Computed values

1. Al5Ga in C2/m, neutral antisite aluminum on the gallium sublattice, Ga-rich limit, 36-atom supercell: PET-MAD-S 1.6 (machine-learned potential) defect formation energy -0.21 eV
2. In2CuIrSn2 in R-3m, (11-20) surface, 9.0 Å film: DFT (PBE) (remark: doubtful: it includes the strain energy of another functional's geometry) surface energy γ 0.64 J/m^2
3. GaAlAs2 in P4/mmm: DFT (PBEsol) volume per atom 18.4 Å³/atom
4. In5GaSb6 in Pm: DFT (PBEsol) heat of formation -0.07 eV atom⁻¹
5. Hf2SrBaO6 in I-42m: DFT (PBE) electron band mass 0.62 m_0
6. Mo3WSe8 in Pmm2: SCAN (remark: doubtful: it includes the strain energy of another functional's geometry) heat of formation -0.63 eV atom⁻¹
7. SnZnO3 in C2/m: DFT (PBE) heat of formation -1.52 eV atom⁻¹
8. NbW3S8 in Cm, sheet, 2 layers: rev-vdW-DF2 workfunction 6.05 eV